Calculated properties

We ran r²SCAN+rVV10 on PaK2Br2Cl4 in No. 139 and found that its on-site magnetic moment m_Pa is 0.91 μ_B.

We ran r2SCAN on NpCrNa2O6 in No. 14 and found that its on-site magnetic moment m_Cr is 1.62 μ_B and its on-site magnetic moment m_Np is 1.08 μ_B.